Crystal & Space group & System & Theory & Remark & Result \\
\hline
conversion of surface-bound Mo((CH$_3$)$_3$CN)2Cl$_2$ into Mo(CH$_3$C(CH$_2$)(CH$_3$)N)((CH$_3$)$_3$CN)Cl$_2$* and an adsorbed H atom on a (110) molybdenum surface with 14.3 coadsorbed Zn atoms per nm² & - & 1.75 nm² cell & harmonic transition-state theory on r2SCAN+rVV10//rev-vdW-DF2 & the same calculation in rev-vdW-DF2 missed its lab check on clean surfaces' barriers; an adsorbed state may be short-lived; may be too fast, as any rise to the separated fragments isn't counted & log10 of the forward rate coefficient in s⁻¹ at 200 °C -4.3; log10 of the forward rate coefficient in s⁻¹ at 300 °C -1.4; log10 of the forward rate coefficient in s⁻¹ at 400 °C 0.7 \\
polar o-Hf$_{0.5}$Zr$_{0.5}$O$_2$ with 12.5% of the cations replaced by Gd and 3.12% of the O sites left vacant as compensation & - & (001) film at 0% biaxial strain, one quasi-random Hf14Zr14Gd4O62 cell, uniform polarization reversal with oxygen crossing the cation planes, through Pbcm & r2SCAN+rVV10 & - & anion switching displacement relative to the cations (mean) 0.768 Å; path-averaged Z* per anion -2.01 e \\
polar o-HfO$_2$ with 6.25% of the cations replaced by Ba and 3.12% of the O sites left vacant as compensation & - & (001) film at -2% biaxial strain, one quasi-random Hf30Ba2O62 cell, single domain, axis 1 the long one and 3 along the polarization as counted from fluorite & r2SCAN+rVV10 & - & electronic (clamped-ion) part of the piezoelectric coefficient e33 0.56 C/m²; e33^int -1.50 C/m²; clamped-ion elastic constant C33 433 GPa \\
GaN & P63mc & recoiling N atom, wurtzite structure, bonded to 4 Ga, 192-atom cell at 0 K, kicked about 3° off the line of one of its bonds, towards that neighbour, 3° from pointing at a bonded neighbour, 71° from the c axis, on a line that passes 0.1 Å from the Ga atom 1.9 Å ahead & r2SCAN molecular dynamics & not checked against measurements & threshold displacement energy for any permanent damage 28.4 eV; threshold displacement energy for Frenkel pair formation (not necessarily involving the struck atom) 28.4 eV \\
F_O in amorphous In-Ga-Zn-O (In:Ga:Zn = 1:3:6) & - & at an O site originally bonded to Ga at 1.83 Å, Zn at 2.04 Å, In at 2.13 Å & r²SCAN & a learned potential made the glass; not checked against measurements; one site in one model & Fermi level, counted upwards from the conduction band minimum, at which the ion takes two electrons and parts into a neutral O vacancy and a distant ion (charge +1) 0.26 eV \\
hydroxylated (001) surface of monoclinic HfO$_2$ with 7.6 bridging OH groups per nm² & - & surface O atom (bonded to O and 3 Hf; 3.4 Å below the adsorbate-free surface's top heavy atom) beside reacted F2 (split into 2 × F (on Hf)), coverage 0.95 per nm² & r2SCAN+rVV10 & other products may be lower & length of the O–O bond 1.48 Å; distance from O to its nearest bonded Hf neighbour 2.13 Å; maximum O–Hf bond length 2.31 Å \\
HfF$_4$ (100) & - & ligand transfer F* + Sn(CH3)4 → CH3* + SnF(CH3)3, which hands CH3 to a top Hf atom (originally bonded to 6 F), 1.52 nm² cell & rev-vdW-DF2//r2SCAN+rVV10 & r2SCAN+rVV10 missed its lab check on barriers; a more strongly bound state lies off this path & effective activation energy E$_a$,eff (largest uphill climb from any state to a later one, desorption included) 1.51 eV \\
tetragonal Zr$_2$Si & I4/mcm & V_Zr-V_Si divacancy & r²SCAN & not checked against measurements; its lowest form is 2 × Si vacancy plus Si on Zr's site; uses lower magnetic states in which it wasn't relaxed & complex binding energy (isolated defects minus complex) for 2 × Si vacancy and Si on Zr's site 1.79 eV \\
Os_1 on Al(111) & - & - & r2SCAN+rVV10 & it's partly embedded in the top layer & ΔE$_{ex}$ (exchange with a surface atom) -2.551 eV \\
bare monoclinic ZrO2(-111) & - & Zn atom (bonded to 2 C, and to 2 O of the surface) of intact adsorbed ZnEt2, coverage 0.75 per nm² & HSE06 ΔSCF on r2SCAN+rVV10 geometries & its lab check passed, but had no case like this; its calibration, in a metal, may not carry over & E$_B$(Zn 2p3/2) (adsorbate-free surface E$_{vac}$ = 0, calibrated to one experimental line) 1026.23 eV \\
β-Si3N4(0001) with 6.0 NH2 and 6.0 NH per nm² & - & band of the twist of NH2 bonded to Hf and Si (mixed with the wag of NH2 bonded to Hf and Si; 2 modes per cell) at the reacting site before the step N-HfCl3* + N2H4 → N-HfCl2(NHNH2)* + HCl (earlier: HfCl4 binds at N-H and loses Cl as HCl), 1.5 nm² cell & rev-vdW-DF2 & such values missed their lab check in r2SCAN+rVV10 & mean harmonic wavenumber weighted by IR intensity 953 cm⁻¹ \\
gaseous H3PO4 & - & name: phosphoric acid & G0W0@ωB97X-D3(BJ)//ωB97X-D3(BJ) & - & IE of occupied level 7, numbered from the top with degenerate levels merged 19.3 eV \\
surface reaction C$_2$H$_5$_ads → C$_2$H$_4$_ads + H_ads on HfN(100), Hf/N termination & - & - & harmonic transition-state theory on RPBE//rev-vdW-DF2 & - & log10 of the forward rate coefficient in s⁻¹ at 200 °C 1.7; log10 of the forward rate coefficient in s⁻¹ at 300 °C 3.8; log10 of the forward rate coefficient in s⁻¹ at 400 °C 5.2; base-10 logarithm of the per-site reverse rate constant in s⁻¹ at 300 °C and unit coverages 5.3 \\
Ta2AlC & P63/mmc & interstitial Pd & r²SCAN & - & Pd site moment, m(Pd) 0 Bohr magnetons; V$_{rel}$ 13.4 Å3; nearest Pd–Al separation 2.26 Å; nearest Pd–Ta separation 2.85 Å \\
Si(100)-(2×1), with one OH and one H on each dimer, and every OH on the same side of the row & - & band of the Si-O stretch of OH bonded to Si (2 modes per cell) at the reacting site before the step O-H* + O-MoO2Cl* → (O)2MoO2* + HCl (earlier: MoO2Cl2 binds at O-H and loses Cl as HCl), 1.2 nm² cell & GGA-PBEsol & another conformer than in r2SCAN+rVV10 & mean harmonic wavenumber weighted by IR intensity 788 cm⁻¹ \\
V2AlC & P63/mmc & Sc migration by the vacancy mechanism, on Al's site, paired with a vacancy of Al & r²SCAN & this method missed its lab check; an upper bound; diffusion in real samples may be far faster & activation energy for diffusion including the vacancy formation energy relative to bulk aluminum 3.89 eV \\
α-cristobalite SiO$_2$(101) slab with 4.9 single Si–OH groups per square nanometer of surface & - & reaction Zn-O-H* + Zr(NMe2)4 → Zn-O-Zr(NMe2)3* + HNMe2 (next cycle's ligand exchange; following O-H* + ZnMe2 → O-ZnMe* + CH4 and then O-ZnMe* + H2O → O-Zn(OH)* + CH4; the grafted Zn is bonded to one O and one OH of the surface), 1.63 nm² cell & r2SCAN+rVV10 & - & zero-point energy correction to the activation barrier from the adsorbed state -0.10 eV; zero-point energy of the transition state relative to that of the isolated reactants -0.07 eV; change in zero-point energy upon adsorption, before any reaction 0.02 eV; zero-point energy correction to the reaction energy (separated reactants to separated products) 0.03 eV \\
the gas-phase protolysis Mo(OH)2Cl3 + H2O → Mo(OH)3Cl2 + HCl & - & - & CCSD(T)//ωB97X-D3(BJ) & the same calculation in ωB97M-V missed its lab check on activation energies; its basis overbinds saddles with such heavy atoms, so the barrier is probably too low & ΔH‡(298 K) relative to separated reactants on the doublet surface 10.3 kJ mol⁻¹ \\
H loss from adsorbed CH$_3$OH to give CH$_3$O* and H* on Ru(0001) after preadsorption of 1.3 C5H5 per nm² & - & 1.59 nm² cell & harmonic transition-state theory on r2SCAN+rVV10//rev-vdW-DF2 & the same calculation in rev-vdW-DF2 missed its lab check on clean surfaces' barriers & log10 of the forward rate coefficient in s⁻¹ at 200 °C 7.9; log10 of the forward rate coefficient in s⁻¹ at 300 °C 8.8; log10 of the forward rate coefficient in s⁻¹ at 400 °C 9.4; base-10 logarithm of the per-site reverse rate constant in s⁻¹ at 300 °C and unit coverages 2.0 \\
gas-phase oxidative addition of CH$_4$ to Pt(CH$_3$)$_2$(CO)$_2$ to form PtH(CH$_3$)$_3$(CO)$_2$ & - & - & ωB97X-D3(BJ) & - & atomic charge of Pt in the first reactant from Hirshfeld population analysis 0.27 e; length of the reacting C–H bond in the second reactant 1.10 Å; second-reactant Mayer bond order for the C–H bond that undergoes reaction 1.00; Hirshfeld charge of the carbon atom in the second reactant -0.17 e \\
InGaZnO$_4$ (amorphous, quench rate = 3 K/ps) & - & O atom (neighbours Zn at 1.96 Å (which has 4 O), In at 2.10 Å (6 O), Zn at 2.14 Å (4 O), In at 2.20 Å (5 O)), defect-free, quenched sample 6 & r²SCAN & not checked against measurements; a learned potential made the glass & O 1s binding energy shift without final-state effects, relative to the O average in the defect-free film -0.46 eV \\
gaseous B(OiPr)3 & - & name: triisopropoxyborane & binary-encounter-Bethe (BEB) theory on G0W0 levels//ωB97X-D3(BJ) & not checked against measurements & 100 eV total electron ionisation (EI) cross-section 32.3 Å²; 200 eV total electron ionisation (EI) cross-section 26.0 Å²; 500 eV total electron ionisation (EI) cross-section 15.4 Å²; 1000 eV total electron ionisation (EI) cross-section 9.39 Å² \\
atomic cobalt at the coherent boundary between (111)-oriented Cu and two-layer h-BN & - & one solute atom per 0.66 nm², matched at 1:1 surface cells, rotated by 0°, BN strained by 0.7% and 0.7% & r2SCAN+rVV10 & the same calculation in r2SCAN missed its lab check; an idealized interface, with no sites tried inside the BN; includes a transfer of charge that parted faces wouldn't have & ΔW$_{sep}$ per solute atom (Rice-Wang), solute on the BN fracture surface, negative for embrittlement 3.61 eV; ΔW$_{sep}$ (solute on the BN fracture surface) 0.88 J/m² \\
gas-phase dissociative ionization e⁻ + TaCl3(OiPr)2 → TaCl3(OiPr)⁺ + OiPr + 2 e⁻ & - & - & r2SCAN-D4//ωB97X-D3(BJ) & not checked against measurements & thermochemical onset at 0 K 10.40 eV \\
amorphous InGaZnO_x (In/Ga/Zn molar ratio 2/1/2) & - & In atom (bonded to 5 O and 1 H; to 5 O without the defect; 2.00 Å from the defect) at an O vacancy holding two H (charge 0; as two H on metals; the missing O was bonded to 1 In, 1 Ga and 1 Zn; nearest metals Ga at 1.7 Å, Zn at 2.1 Å, In at 2.2 Å, Zn at 3.4 Å and Ga at 3.5 Å) & r²SCAN & such values missed their lab check, which had only other elements; a learned potential made the glass & ¹¹⁵In NQCC (C_Q) 161 MHz; asymmetry parameter of the nuclear quadrupole interaction 0.42 \\
gaseous CrCp & - & name: (cyclopentadienyl)chromium & G0W0@ωB97X-D3(BJ)//ωB97X-D3(BJ) & not checked against measurements & IE of occupied level 1, numbered from the top with degenerate levels merged 6.4 eV; IE of occupied level 2, numbered from the top with degenerate levels merged 7.4 eV; IE of occupied level 3, numbered from the top with degenerate levels merged 7.6 eV; IE of occupied level 4, numbered from the top with degenerate levels merged 8.2 eV; IE of occupied level 5, numbered from the top with degenerate levels merged 9.0 eV; IE of occupied level 6, numbered from the top with degenerate levels merged 12.5 eV \\
outward diffusion of F at the Pd(111) surface & - & the most weakly bound atom of an adsorbed layer of 5.0 F atoms/nm² (3 per cell), with the others left on the surface, from its most stable site 2.15 to 4.3 Å deep to that on the surface & BEEF-vdW + harmonic transition-state theory on rescaled rev-vdW-DF2 geometries and vibrations & not checked against measurements; a host atom moved far off its site; the saddle leads to a state with a displaced host atom & log₁₀(k/s⁻¹) at 200 °C 7.4; log₁₀(k/s⁻¹) at 300 °C 8.4; log₁₀(k/s⁻¹) at 400 °C 9.1 \\
fluorinated wurtzite ZnO(10-10), with 11.9 F per nm² & - & Cl atom (bonded to 2 Zn of the surface) of reacted ZrCl4 (split into Cl3F2Zr (with F2 from the slab, on O and Zn) and Cl (on Zn)), coverage 0.75 per nm² & r2SCAN ΔSCF on r2SCAN+rVV10 geometries & its lab check passed, but had no case like this; the surface is metastable, as it has a lower form; other products may be lower & E$_B$(Cl 2p3/2) (adsorbate-free surface E$_{vac}$ = 0, calibrated to one experimental line) 205.74 eV \\
Ag substituting for Al at the Σ5 (310)[001] symmetric tilt grain boundary in RhAl with the CsCl structure & - & one solute atom per 0.84 nm² & GGA-PBEsol & not checked against measurements & solute binding energy at the most stable site relative to a substitutional site in bulk RhAl, negative if bound -0.53 eV \\
4H-SiC & P6$_3$mc & O-Mg pair ($\mathrm{O_{C}}$–$\mathrm{Mg_{Si}}$), 4H polytype, charge 0, on the Si site with 4 C at 1.88 to 1.89 Å and the C site with 4 Si at 1.88 to 1.90 Å, atom: O with 3 Si at 1.91 to 1.92 Å and 1 Mg at 2.12 Å, part of the defect & r²SCAN & - & O Bader charge q (ground state) -1.69 e \\
amorphous InGaZnO_x (In/Ga/Zn molar ratio 4/1/1) & - & O atom (bonded to 3 In and 1 Ga; 2.96 Å from the defect) at an O vacancy (charge 0; the missing O was bonded to 2 In and 1 Ga; nearest metals In at 1.3 Å, In at 1.9 Å, Ga at 2.6 Å, Zn at 3.1 Å and In at 3.9 Å) & r²SCAN & such values missed their lab check; a learned potential made the glass & ¹⁷O QCC (C_Q) 3.84 MHz; asymmetry parameter of the nuclear quadrupole interaction 0.81 \\
perovskite-type BaTiO$_3$ in which zinc replaces 1 of the barium atoms in 8 formula units & - & stress-free, space group P4mm & GGA-PBEsol & not checked against measurements & calculated bandgap 1.76 eV \\